Computed values

r2SCAN meta-GGA run on Na2USiO6 [P42/m] finished: mass density = 5.05 g/cm³, E_hull (compound itself excluded from the hull) = 0 meV per atom, atomisation energy per atom = 5.82 eV/atom; vs observed: Na2USiO6 (I41/acd): density 4.85 g/cm³ (single crystal)
r2SCAN meta-GGA run on orthorhombic Al₅ZnRh₆ [Immm] finished: mass density = 8.58 g/cm³, E_hull (compound itself excluded from the hull) = -6 meV per atom, atomisation energy per atom = 5.43 eV/atom, total density of states (TDOS) at EF = 0.14 per eV per atom
r2SCAN meta-GGA run on rhombohedral Pd₂Ba₃ [R-3] finished: calculated electronic band gap = 0.00 eV
r2SCAN meta-GGA run on Ti4TaC4 [I4/m] finished: mass density = 6.78 g/cm³, E_hull (compound itself excluded from the hull) = 55 meV per atom, atomisation energy per atom = 7.25 eV/atom, total density of states (TDOS) at EF = 0.43 per eV per atom